Calculated properties

Calculations on Hf-doped MgZnO$_2$ (Pmc2₁) with 3.12% of the Zn sites replaced by Hf (6.6×10²⁰ cm⁻³) (ordered alloy, neutral dopants in a periodic supercell, undoped r2SCAN lattice parameters, without SOC) with TASK on r2SCAN geometries (remark: not checked against measurements; one dopant per cell can't show mixed charge states) yield a number of free charge carriers in the host bands per impurity atom of 0.00.
With TASK on r2SCAN geometries, we obtain for GaN (P63mc) with Bi on 2.78% of the N sites (1.2×10²¹ cm⁻³) (periodic array of neutral dopants, at the undoped r2SCAN lattice, no spin-orbit coupling) (remark: not checked against measurements) a number of free charge carriers in the host bands per impurity atom of 0.00.
With LAK on r2SCAN geometries, we obtain for cubic SiC (3C, F-43m) doped with 7.6×10²⁰ cm⁻³ Cd (1.56% of the Si sites) (periodically repeated neutral dopants, lattice constants fixed at the undoped r2SCAN values, no SOC) (remark: not checked against measurements; one dopant per cell can't show mixed charge states) a number of free charge carriers in the host bands per impurity atom of 0.00.
Calculations on titanium-doped GeO$_2$ in the rutile (P42/mnm) structure (Ti on 6.25% of Ge sites, 2.2×10²¹ Ti atoms per cm³) (periodically repeated neutral dopants, lattice constants fixed at the undoped r2SCAN values, no SOC) with LAK on r2SCAN geometries (remark: not checked against measurements) yield a number of free charge carriers in the host bands per impurity atom of 0.00.
With TASK on r2SCAN geometries, we obtain for GaN (P63mc) with Bi on 1.39% of the N sites (6.1×10²⁰ cm⁻³) (periodic array of neutral dopants, at the undoped r2SCAN lattice, no spin-orbit coupling) (remark: not checked against measurements) a number of free charge carriers in the host bands per impurity atom of 0.00.
Calculations on hafnium-doped GeO$_2$ in the rutile (P42/mnm) structure (Hf on 4.17% of Ge sites, 1.5×10²¹ Hf atoms per cm³) (periodically repeated neutral dopants, lattice constants fixed at the undoped r2SCAN values, no SOC) with TASK on r2SCAN geometries (remark: not checked against measurements) yield a number of free charge carriers in the host bands per impurity atom of 0.00.